Calculated properties

Calculations on ScPb2NbO6 [Amm2] with WC (remark: doubtful: it includes the strain energy of another functional's geometry) yield a formation energy of -2.4 eV/atom.